Calculated properties

* (001) Co2Fe3 surface (space group I4/mmm), film thickness 7.0 Å: MACE-MPA-0 (machine-learned potential) γ_surf 2.6 J/m2
* Mg6AgAl (space group I4/mmm), (100) surface, 8.9 Å film: SG4 (remark: doubtful: it includes the strain energy of another functional's geometry) γ_surf 0.9 J/m2
* (010) Ge2NbO6Y surface (space group Amm2), film thickness 12.4 Å: LDA CBM depth below vacuum 3.5 eV
* C3Cr2N5Ti6 (space group P1), oxygen on the nitrogen site (site 4 of 5), substitution level 1/10: PBEsol energy of substitution -1.7 eV
* hcp Co (space group P63/mmc): r2SCAN magnetization M 1.8 μB per atom; vs expt.: saturation moment per atom = 1.7 μB (0 K)
* CoPSe (space group Pbca): WC (remark: doubtful: it includes the strain energy of another functional's geometry) E_form -0.5 eV atom⁻¹
* Sn5Ge4Si (space group Cm), neutral Sn vacancy (site 2 of 5), 30-atom cell, from the pure elements: r2SCAN defect formation energy 1.8 eV
* CoFeGaV (space group F-43m), germanium on the gallium site, doped with 25% germanium: LDA density of states N(E) averaged over approximately EF ± 0.4 eV 0.996 states/eV per atom, electron spin polarization in an energy window around EF 35.41 %, total spin moment per cell 4.971 Bohr magnetons, maximum atom-resolved spin moment 0.657 Bohr magnetons
* Cu11Al (space group P-62m): r2SCAN (remark: doubtful) density of states N(E) averaged over approximately EF ± 0.4 eV 0.267 states/eV per atom
* In2Al6AsSb7 (space group P3m1): HSE06 calculated largest eigenvalue gap in the neighborhood of the Fermi level 0.604 eV, calculated occupied-unoccupied gap 0.604 eV
* CrMnRuSb (space group F-43m), (110) surface, 4.3 Å film: HSE06 work function φ 4.1 eV
* Ba2Sr2Ge2AsSe7 (space group P1), middle pair: PBEsol (remark: doubtful: the reference from which the result counts may be unsound) energy of the pair relative to the two isolated defects -0.787 eV
* PbS4Sn2Zn (space group Cm), neutral vacancy on the tin sublattice (3-fold site), 32-atom supercell, referenced to the pure elements: r2SCAN defect formation energy 1.7 eV
* (110) IrO4Ti surface (space group I41md), film thickness 4.6 Å: LDA work function φ 6.6 eV
* Sc4AsP2Se (space group P4/mmm): HSEsol bulk elastic modulus 105 GPa
* (11-20) PbSe2Sr surface (space group R-3m), film thickness 4.4 Å: HSE06 calculated Eg^dir 3.060 eV
* Ge2Sr (space group R-3m): PBEsol minimum optical phonon frequency ω_min at the Γ point (imaginary modes negative) 72.37 cm⁻¹
* AlNaO6Pb2 (space group R3): HSE06 calculated largest eigenvalue gap in the neighborhood of the Fermi level 1.729 eV, calculated occupied-unoccupied gap 1.729 eV
* Pd6YZn5, (010) slab, film thickness ca. 12 Å, Miller indices {110} in the underlying tetragonal lattice, Pt substitution at the outermost Pd positions: r2SCAN density of states N(E) averaged over approximately EF ± 0.2 eV 0.382 states/eV per atom
* Al11RuY (space group P-1), neutral vacancy on the aluminum sublattice (next to 10 Al), 26-atom supercell, referenced to the pure elements: r²SCAN+SOC (remark: doubtful: it includes the strain energy of another functional's geometry) defect formation energy -0.1 eV
* CdHg2Te3 (space group P3m1), gold on the mercury site (site 3 of 4), substitution level 1/12: SOGGA calculated occupied-unoccupied gap 0.000 eV
* beta-GaS, silicon on the sulfur site, substitution level 1/16: TM (remark: doubtful: it includes the strain energy of another functional's geometry) energy of substitution 3.6 eV
* Al4CoCu (space group P3m1), neutral vacancy on the cobalt sublattice, 24-atom supercell, referenced to the pure elements: r2SCAN defect formation energy 1.4 eV
* Fe8Zn (space group I4/mmm), neutral interstitial boron, 27 atoms per supercell: r2SCAN (remark: doubtful) total spin moment per cell 60.98 Bohr magnetons
* NbS2Se2W (space group C2/m): r²SCAN+D3(BJ) calculated band gap Eg 0.0 eV
* AlGa2HfZn3 (space group C2/m): r²SCAN+SOC volume per atom 18 Å^3/atom
* (100) BCo2 surface (space group I4/mcm), film thickness 9.8 Å: r2SCAN (remark: doubtful) work function φ 4.0 eV
* Ba2O6ReSr (space group C2/m): r2SCAN min. internuclear distance 1.913 angstrom
* AlSn4, (001) slab, thickness ~13 Å, Ge replacing the outermost Sn atoms: r2SCAN calculated band gap Eg 0.0 eV
* (010) AsIn5Sb4 surface (space group Cm), film thickness 9.1 Å: r²SCAN+D3(BJ)-ATM calculated Eg^dir 1.098 eV
* OY3 (space group P6322), neutral interstitial carbon, 24 atoms per supercell: HSE06 density of states N(E) averaged over approximately EF ± 0.4 eV 0.836 states/eV per atom
* CaS2Sn (space group P4/nmm): revTPSS (remark: doubtful: it includes the strain energy of another functional's geometry) E_form -1.4 eV atom⁻¹